r2SCAN meta-GGA run on Sc2HfZn5 [I4/mmm, tetragonal] finished: average volume per atom = 17 Å3/atom